We ran DFT-r2SCAN on Cd3Hg2S2Te3 (space group Imm2) and found that its volume is 31.0 Å^3/atom.